Al1 Si2 Y1 (P-3m1), (01-11) facet / DFT (r2SCAN) / work function: 3.90 eV
ZrTa2C2 (R-3m), (01-15) surface / DFT (r2SCAN) / work function: 4.08 eV
B4 La1 Mo1 (Cmmm), (130) facet / r²SCAN+rVV10 / work function: 3.83 eV
N2 Sr1 Ta2 (R-3m), (01-18) facet / DFT (r2SCAN) / work function: 2.72 eV